Computed values

[LDA] antiparallel bilayer of Sb2Te3 midway between AbCaB CbAcB and AbCaB AcBaC stacking, sites lettered from the bottom, anions in capitals (remark: not checked against measurements): energy relative to AbCaB CbAcB stacking = 43.11 meV per unit cell, interlayer spacing between the facing atomic planes = 2.899 Å
[r2SCAN+rVV10] an antiparallel bilayer of Bi2Te3 midway between AbCaB CbAcB and AbCaB AcBaC stacking, sites lettered from the bottom, anions in capitals (remark: not checked against measurements): energy relative to AbCaB CbAcB stacking = 29.53 meV per unit cell, interlayer spacing between the facing atomic planes = 3.265 Å